## Pa(SeO3)2F (space group C2/c)
r²SCAN results
remark: has imaginary modes
phonon ω_min (imaginary modes negative): -24 cm⁻¹
max. phonon frequency: 910 cm⁻¹
highest long-wavelength LO phonon frequency ωLO: 910 cm⁻¹